- Li₂PtIn₈ in No. 123: r2SCAN formation energy per atom -0.3 eV per atom
- Nb₄BeC₂ in No. 63: r2SCAN shear modulus 127 GPa, modulus of elasticity 322 GPa
- Rb2SiAs2 in Ibam: AMSET (on r2SCAN's bands) electron mobility (μ_e) of the cell's absorber 13.1 cm²/(V s), hole mobility (μ_h) of the cell's absorber 7.8 cm²/(V s)
- AgMg₂GaSe₄ in No. 121: r2SCAN+rVV10 bulk modulus K 55 GPa
- orthorhombic BeSiN2 in Pna21: derived from diffusion Monte Carlo on cohesion (with LDA's fixed nodes) and from the RPA on formation and cohesion (on r2SCAN's orbitals) RPA underestimate of E_coh 0.21 eV per atom
- YAu₃Ga₂ in No. 12: r2SCAN total magnetic moment per atom 0.0 μB/atom
- VCo2B4 in Immm: r2SCAN+DMFT at 600 K with a fixed double counting magnetic-ion contribution to the states at the poorer edge of the DMFT gap (0 if there is no gap or a wide band sets it) 0.00 %
- CuCd2GaTe4 in I-4: r2SCAN ρ_calc 5.81 g/cm³, formation energy with respect to competing phases 13 meV/atom, cohesive energy 2.69 eV per atom